| Compound | Symmetry | Case | Theory | Remark | Result |
|---|---|---|---|---|---|
| gas-phase dissociative electron attachment e⁻ + 2-C5F8 → CF3CCCF2⁻ + CF3 | - | parent molecule: octafluoro-2-pentyne | ωB97M-V//ωB97X-D3(BJ) | not checked against measurements | thermochemical threshold energy at 0 K 1.37 eV |
| amorphous form of InGaZnO<sub>4</sub> | - | Zn atom (bonded to 5 O; 2.66 Å from the defect) at interstitial H (charge +1; as a hydroxyl; nearest metals Ga at 2.5 Å, Zn at 2.5 Å, Zn at 2.7 Å, Ga at 2.8 Å and Ga at 3.0 Å) | HSE06 on r2SCAN geometries | such values missed their lab check; a learned potential made the glass; includes a lasting rearrangement of the glass | quadrupole coupling C_Q of ⁶⁷Zn 16.0 MHz |
| W | Im-3m | Zn on W's site | RPBE | the same calculation in PBEsol missed its lab check | isotropic principal value of the elastic dipole (positive if it expands the crystal) -2.5 eV |
| aqueous oxidation of the Si-Sb bond of SiH2(OH)-SbH2 (a cluster model of antimony-doped silicon) by H2O2 | - | explicit solvation by 3 extra waters, 1 molar etchant, oxidation in more than one elementary step | DLPNO-CCSD(T)/CBS//B3LYP-D4 plus ωB97M-V/SMD solvation | this method missed its lab check; in ωB97M-V/SMD it lies below a neighboring minimum, so is no barrier from that side | Gibbs energy of the first transition state relative to the separated reactants (Si-O forms and H transfer, 25 °C) 84.2 kJ/mol |
| MgO/BeO superlattice (rock salt, (110) orientation) | - | P21/m symmetry, alternating blocks of 2 and 1 cation planes, mechanically free | r2SCAN+rVV10 | not checked against measurements | calculated band gap 5.50 eV |
| the gas-phase dissociative electron attachment e⁻ + c-C4H6F2 → C4H5F2 (SMILES FC1(F)[CH]CC1) + H⁻ | - | parent molecule: 1,1-difluorocyclobutane | CCSD(T)//ωB97X-D3(BJ) | not checked against measurements | thermochemical threshold energy at 0 K 3.59 eV |
| Zn and Si co-doped wurtzite AlN (16.7% and 16.7% of cation sites, respectively) | - | (0001) film, equibiaxial strain -3%, one SQS realization (Al<sub>32</sub>Zn<sub>8</sub>Si<sub>8</sub>N<sub>48</sub>), single polarization domain | GGA-PBEsol | not checked against measurements | piezoelectric constant e33 0.80 C/m²; piezoelectric constant e31 -0.76 C/m²; piezoelectric constant e15 -0.55 C/m²; piezoelectric constant e31,f of a clamped film -0.97 C/m² |
| a free-standing (010) film of 6 cation layers cut from monoclinic (P21/c) Hf0.5Zr0.5O2 | - | Hf and Zr in alternate planes, at -1.5% biaxial strain, bare | r2SCAN+rVV10 | not checked against measurements; the k-mesh can miss a band edge | ionisation energy (face with the higher vacuum level) 8.36 eV; ionisation energy (face with the lower vacuum level) 8.34 eV; electron affinity (face with the higher vacuum level) 4.22 eV; electron affinity (face with the lower vacuum level) 4.19 eV; calculated band gap (counting any surface states) 4.14 eV |
| the gas-phase reaction TaCl4I → TaCl4 + I | - | - | a collision-limit estimate on CCSD(T)//PBE0-D3(BJ) | not checked against measurements | log10 of an upper bound on the high-pressure rate constant in s⁻¹ (200 °C) -6.1; log10 of an upper bound on the high-pressure rate constant in s⁻¹ (300 °C) -2.1; log10 of an upper bound on the high-pressure rate constant in s⁻¹ (400 °C) 0.7 |
| amorphous GaZnO_x (Ga/Zn = 1/5) | - | O atom (bonded to 1 Ga and 2 Zn; 3.06 Å from the defect) at an O vacancy (charge 0; the missing O was bonded to 1 Ga and 2 Zn; nearest metals Ga at 1.6 Å, Zn at 1.7 Å, Zn at 2.4 Å, Zn at 2.8 Å and Zn at 2.8 Å) | LAK on r2SCAN geometries | such values missed their lab check; a learned potential made the glass; the sign means little, as η is near 1 | quadrupole coupling C_Q of ¹⁷O -3.10 MHz |
| flake-C13 adsorbed on Mo(110) | - | flake-C13: three fused rings of six bare carbon atoms, around one that they share | rev-vdW-DF2 | this method missed its lab check | formation energy (against CH4(g) and H2(g)) 16.80 eV |
| baddeleyite-type hafnium dioxide | - | C<sub>i</sub>, spin state with total moment 1 μB for defect charge +1 and 0 μB for defect charge 0 | DD-r2SCAN | the host also self-traps holes; such values missed their lab check | vertical emission energy if radiative (hole capture at charge 0) 2.63 eV; vertical photoionization energy (hole release from charge +1) 5.80 eV |
| gaseous SnI4 | - | - | PBE0-D3(BJ) | - | dipole moment 0.01 D; HOMO energy -7.94 eV; calculated HOMO-LUMO gap 4.33 eV; zero-point energy 6.5 kJ/mol; standard entropy at 298 K 424 J/(mol K); harmonic wavenumber of the strongest infrared band 222 cm-1 |
| bare TiN(100) | - | reaction Ru(EtCp)(dmpd) → Ru(dmpd)* + EtCp* (Ru(EtCp)(dmpd) = (2,4-dimethylpentadienyl)(ethylcyclopentadienyl)ruthenium) at a full inhibitor layer of butanethiol (bound by BuSH → C4H9S* + ½ H2; 5.6 per nm²), less one molecule per cell,, 1.78 nm² cell | rev-vdW-DF2//r2SCAN+rVV10 | not checked against measurements; from a constrained structure, not a true saddle; its electronic state is in doubt; the reference layer relaxed to a lower form | activation barrier (from the adsorbed state) 6.72 eV |
| zb-AlN:B,Lu with B on 8.33% and Lu on 8.33% of cation sites | - | zero pressure, one Al<sub>40</sub>B<sub>4</sub>Lu<sub>4</sub>N<sub>48</sub> SQS | HSE06 on r2SCAN+rVV10 geometries | not checked against measurements | highest filled level relative to the wurtzite phase's (aligned at the anions) -0.22 eV; lowest empty level relative to the wurtzite phase's (aligned at the anions) -1.02 eV |
| addition reaction MoOF<sub>4</sub> + SiH<sub>4</sub> → MoH(SiH<sub>3</sub>O)F<sub>4</sub> in the gas phase | - | - | ωB97M-V//ωB97X-D3(BJ) | not checked against measurements | activation enthalpy at 298 K (from separated reactants, singlet path) 138.4 kJ/mol |
| Zn_Mo defect 1.2 Å beneath the Si-terminated hexagonal MoSi<sub>2</sub>(10-11) surface | - | zinc relaxes away from the ideal site | rev-vdW-DF2 | this method missed its lab check on pure metals | substitution energy (Zn taken from solid Zn, Mo returned to solid Mo) 1.59 eV; segregation energy (from the like site 4.6 Å deep, negative if this site is favored) -1.74 eV |
| zinc-blende Ge<sub>0.5</sub>Si<sub>0.5</sub> | - | Mn<sub>Ge</sub>, ordered structure, neutral charge state, 3 unpaired electrons | HSE | rough, as its electronic state depends on the k-points | distance from Mn to Si (the nearest Si) 2.45 Å; stretching force constant between Mn and Si (the nearest Si) 7.1 eV/Å²; distance from Mn to Si (the 2nd to 4th nearest Si) 2.46 Å; stretching force constant between Mn and Si (the 2nd to 4th nearest Si) 5.3 eV/Å² |
| gas-phase reaction Zn(SMe)2 → Zn(SMe) + SMe | - | - | a collision-limit estimate on PBE0-D3(BJ) | not checked against measurements | log10 of an upper bound on the high-pressure rate constant in s⁻¹ (200 °C) -15.5; log10 of an upper bound on the high-pressure rate constant in s⁻¹ (300 °C) -9.5; log10 of an upper bound on the high-pressure rate constant in s⁻¹ (400 °C) -5.3 |
| HfOsSi | No. 189 | - | TASK | not checked against measurements; the lattice has imaginary phonons at 295 K in one or more functionals | ballistic conductance per area (across the (0001) plane) 0.797 ×10¹⁵ S/m²; ballistic conductance per area (across the (10-10) plane) 0.253 ×10¹⁵ S/m²; ballistic conductance per area (across the (11-20) plane) 0.251 ×10¹⁵ S/m²; ballistic conductance per area (across the (10-11) plane) 0.696 ×10¹⁵ S/m²; ballistic conductance per area (mean over all planes) 0.498 ×10¹⁵ S/m² |
| diamond cubic Si | Fd-3m | Cl on Si's site, net spin 1 μB at charge +2 and 0 μB at charge +1 | DD-r2SCAN | the spin is unsure; may be a broken-symmetry spin state; such values missed their lab check | emission width at 0 K (electron capture at charge +2) 0.08 eV |
| SiCl on the Co/Si-terminated (100) surface of CoSi | - | - | rev-vdW-DF2 | - | shortest bond from adsorbate Si to surface Co 2.35 Å; shortest bond from adsorbate Si to surface Si 2.52 Å; shortest bond from adsorbate Cl to surface Co 2.31 Å; Si-Cl bond length within the adsorbate 2.45 Å |
| cluster of 3 Sn atoms on Cu(111) | - | lowest total energy among the structures sampled, no cluster-surface reaction | r2SCAN+rVV10 | this method missed its lab check | binding energy per atom against isolated adatoms (positive if bound) 0.28 eV; energy to detach one atom as an isolated adatom 0.49 eV; binding energy per atom against free atoms (positive if bound) 3.89 eV |
| zinc-blende indium(III) arsenide | - | Se<sub>As</sub>, under the most favourable growth conditions for the dopant, Δμ_Se = -1.31 eV and Δμ_As = -0.72 eV relative to the elemental phases | r2SCAN+rVV10 with HSE06 band edges | not checked against measurements | formation energy with Fermi level at valence band top (charge +1) -0.52 eV; formation energy with Fermi level in mid gap -0.30 eV |